r2SCAN run on monoclinic HfO2 (P21/c), Nb on Hf's site next to Si on Hf's site, net spin 1 μB at charge +2 and 0 μB at charge +1 (remark: the same atoms are lower as another defect; one charge would lose its carrier to a band; such values missed their lab check) finished: effective phonon energy (charge +2, along the +2/+1 configuration coordinate) = 25 meV, relaxation energy (charge +1, from the geometry of charge +2) = 1.22 eV, Huang Rhys factor (charge +1, from the geometry of charge +2) = 34, effective phonon energy (charge +1, along the +2/+1 configuration coordinate) = 31 meV, emission width at 0 K (electron capture at charge +2) = 0.57 eV